Computed values

r2SCAN meta-GGA gives Fe2Rh4ZnAl (P4/mmm) an avg. Bader charge (Fe) of 0.73 e, an avg. Bader charge (Rh) of -0.97 e, an avg. Bader charge (Zn) of 0.40 e and an avg. Bader charge (Al) of 2.00 e.
r2SCAN+U predicts that thortveitite-type As2Mn2O7 has an avg. Bader charge (Mn) of 1.61 e, an avg. Bader charge (As) of 2.89 e and an avg. Bader charge (O) of -1.29 e.
r2SCAN meta-GGA predicts that Y2ScAgN (yttrium scandium silver nitride) (P4/mmm) has an avg. Bader charge (Y) of 1.59 e, an avg. Bader charge (Sc) of 1.39 e, an avg. Bader charge (Ag) of -2.50 e and an avg. Bader charge (N) of -2.06 e.
r2SCAN meta-GGA predicts that intermetallic SrAg9Bi2 (R-3m) has an avg. Bader charge (Sr) of 1.45 e, an avg. Bader charge (Ag) of -0.17 e and an avg. Bader charge (Bi) of 0.06 e.
r2SCAN+U predicts that CsGaCrF6 (cesium gallium chromium fluoride) (Imma) has an avg. Bader charge (Cs) of 0.95 e, an avg. Bader charge (Ga) of 2.21 e, an avg. Bader charge (Cr) of 1.63 e and an avg. Bader charge (F) of -0.80 e.
r2SCAN meta-GGA gives intermetallic TaNb6 (I4/mmm) an avg. Bader charge (Ta) of -0.12 e and an avg. Bader charge (Nb) of 0.02 e.
r2SCAN+rVV10 predicts that H2O6P2Zr (P-3) has an avg. Bader charge (Zr) of 2.84 e, an avg. Bader charge (H) of -0.57 e, an avg. Bader charge (P) of 3.70 e and an avg. Bader charge (O) of -1.52 e.
r2SCAN+rVV10 predicts that C16H16F3NO4 (P-1) has an avg. Bader charge (C) of 0.44 e, an avg. Bader charge (H) of 0.06 e, an avg. Bader charge (O) of -1.19 e, an avg. Bader charge (N) of -1.33 e and an avg. Bader charge (F) of -0.68 e.
r2SCAN meta-GGA predicts that spinel MgS4Sc2 has an avg. Bader charge (Mg) of 1.69 e, an avg. Bader charge (Sc) of 1.90 e and an avg. Bader charge (S) of -1.37 e.
r2SCAN+rVV10 predicts that CaNb2F12 (C2) has an avg. Bader charge (Ca) of 1.72 e, an avg. Bader charge (Nb) of 3.16 e and an avg. Bader charge (F) of -0.67 e.
r2SCAN+rVV10 predicts that FrAg5Cl6 (francium silver chloride) (C2/m) has an avg. Bader charge (Fr) of 0.86 e, an avg. Bader charge (Ag) of 0.58 e and an avg. Bader charge (Cl) of -0.63 e.
r2SCAN meta-GGA predicts that Ti2Ni2GaBi (I-42d) has an avg. Bader charge (Ti) of 1.39 e, an avg. Bader charge (Ni) of -1.06 e, an avg. Bader charge (Ga) of -0.17 e and an avg. Bader charge (Bi) of -0.48 e.